Computed values

## Sn5Po6 in C2/m, No. 12
r2SCAN+rVV10 results
average atomic basin volume of tin from Bader analysis: 26.7 Å^3
average atomic basin volume of polonium from Bader analysis: 40.4 Å^3

## Pt9CrNb2 in P4/mmm, No. 123
r²SCAN results
average atomic basin volume of niobium from Bader analysis: 11.5 Å^3
average atomic basin volume of chromium from Bader analysis: 10.2 Å^3
average atomic basin volume of platinum from Bader analysis: 16.9 Å^3

## Ag5RbF8 in C2/m, No. 12
r²SCAN results
average atomic basin volume of rubidium from Bader analysis: 24.9 Å^3
average atomic basin volume of silver from Bader analysis: 16.5 Å^3
average atomic basin volume of fluorine from Bader analysis: 13.4 Å^3

## ZrHf2Sc in Imm2, No. 44
r²SCAN results
average atomic basin volume of scandium from Bader analysis: 13.4 Å^3
average atomic basin volume of hafnium from Bader analysis: 27.1 Å^3
average atomic basin volume of zirconium from Bader analysis: 24.3 Å^3